{"formula": "MnNb₂S₄", "sg": "Pc, No. 7", "xc": "a study of an altermagnet's splitting in HSE06 (with r2SCAN+rVV10's k-mesh correction)", "HSE06-calculated average altermagnetic (AM) splitting of opposite-spin bands [eV]": 0.016}
{"formula": "Ba₂Mn₂CP₂", "sg": "C2/m, No. 12", "xc": "r²SCAN", "average volume per atom [Å3/atom]": 23.8}
{"formula": "SrCrO2", "sg": "P4/mmm", "xc": "r2SCAN+U", "average volume per atom [Å3/atom]": 13.6}
{"formula": "Be2MnO3", "sg": "Pca21", "xc": "r2SCAN+U+rVV10", "remark": "the magnetic order is undecided", "maximum atomic magnetic moment μ_max [μB]": 4.10, "net magnetization [T]": 0.00, "energy advantage of parallel spin alignment over the best alternative arrangement [meV per magnetic atom]": -22.8}